DFT results

| Formula | Space group | System | Functional | Electron effective mass [m₀] |
|---|---|---|---|---|
| barium indium niobate | Fm-3m | - | r2SCAN, without spin-orbit coupling, over all directions | 2.50 |
| Ge1 S1 Te1 | P21/c | - | r2SCAN+rVV10, without spin-orbit coupling, over all directions | 0.94 |
| Ag4 In4 O32 Se7 Te1 | Cm | carriers: electrons | HSE06 with spin-orbit coupling where it matters, over all directions | 0.44 |
| CdBeO2 | I-42d | - | r2SCAN+rVV10 | 0.35 |
| Al2 Se1 Si1 | I-42d | - | r2SCAN, without spin-orbit coupling, over all directions | 0.43 |
| Bi1 In1 O4 | P2/c | carriers: electrons | HSE06 with spin-orbit coupling where it matters, over all directions | 0.17 |
| Cd1 Mg1 Te2 | P-4m2 | - | r2SCAN, over all directions | 0.17 |
| Ge2 N3 Na1 | Cmc21 | - | DFT (r2SCAN) | 0.29 |